Within r²SCAN, Sc₅ZrC₄ [No. 12] is found to have a net magnetic moment μ of 0.00 μB per atom. Within r²SCAN, La₂MgIr₂Al [No. 72] is found to have an electric field gradient asymmetry η at the lanthanum nucleus of 0.10. Within HSE06 with spin–orbit coupling, holes in Sr5Si2N6 [C2/c] is found to have a Seebeck coefficient at 600 K and a carrier concentration of 1e+21 cm⁻³ of 105 uV/K. K₃IrCl₇ [No. 8] was studied in r²SCAN+rVV10, where its VB1–VB2 splitting in the spin channel of the VBM equals 0.13 eV. Within r²SCAN+rVV10, Ba2AuBi5 [I4mm] is found to have a gold electric field gradient (Vzz) of 18.3 ×10²¹ V/m² and an electric field gradient asymmetry η at the gold nucleus of 0.00. Ba₂Pd₄AuBi₃ [No. 115] was studied in r²SCAN+rVV10, where its gold electric field gradient (Vzz) equals 14.6 ×10²¹ V/m² and its electric field gradient asymmetry η at the gold nucleus equals 0.00. Within r²SCAN, the Al₀.₈Zr₀.₂O₁.₆/3C-SiC interface (remark: a learned potential made the glass; this method failed its lab check) is found to have a volumetric mass density of the gate dielectric of 3.479 g/cm^3 and an ε∞ of the gate dielectric of 3.009. The 193Ir nuclear gamma resonance (NGR) spectrum of La₂Ni₃IrP₄ [No. 115] was studied in r²SCAN, where its Ir Mössbauer ΔEQ equals -2.02 mm/s, its iridium electric field gradient (Vzz) equals -13.1 ×10²¹ V/m² and its electric field gradient asymmetry η at the iridium nucleus equals 0.00. P-421m BaS3(001) on P42/mnm SnO2(100) was studied in r²SCAN+rVV10 with HSE06 band edges, where its valence-band edge of BaS₃ above that of SnO₂ equals 1.97 eV and its conduction-band edge of BaS₃ above that of SnO₂ equals 1.57 eV. MgMnSb₂S₄Br₂ [No. 12] was studied in r²SCAN with spin–orbit coupling, where its orbital moment μL of Mn for spins parallel to [−0.15 0 1] equals 0.005 μ_B and its Mn orbital moment for magnetization along the b axis equals 0.005 μ_B. K2Ce2HfS6 [C2/m] was studied in HSE06, where its theoretical energy band gap equals 2.78 eV. UOs₂Si₂ [No. 139] was studied in r²SCAN, where its osmium electric field gradient (Vzz) equals 7.78 ×10²¹ V/m², its electric field gradient asymmetry η at the osmium nucleus equals 0.18, its absolute value of eQV_zz/h at the osmium nucleus equals 162 MHz and its highest Os NQR frequency equals 81.4 MHz. Within r²SCAN, CeYCu₂Si₂ [No. 164] is found to have a cerium 5d occupation number per atom of 2.2, a Ce 5d-band center vs. EF (occupied states) of -2.47 eV, a cerium 4f occupation number per atom of 1.1, a Ce 4f-band center vs. EF (occupied states) of -0.30 eV, an yttrium 4d occupation number per atom of 2.0 and an Y 4d-band center vs. EF (occupied states) of -2.68 eV. Cs3Mo6O2(PO4)2(P2O7)4 [P-1] was studied in r²SCAN, where its quadratic spin-wave dispersion coefficient equals 33 meV Å² and its micromagnetic exchange constant equals 0.20 pJ/m. Within r²SCAN, melilite-type Sm₂Be₂GeO₇ is found to have a powder SHG coefficient of 0.28 pm/V, a maximum SHG coefficient d for parallel pump and harmonic polarizations of 0.38 pm/V and a Miller's delta of 0.015 pm/V. Within r²SCAN+rVV10, MgGeP₂(101)/CuAlSe₂(101), fit 2 is found to have a W_sep of 0.87 J/m² and a dipole-induced energy shift at the interface of -0.57 eV.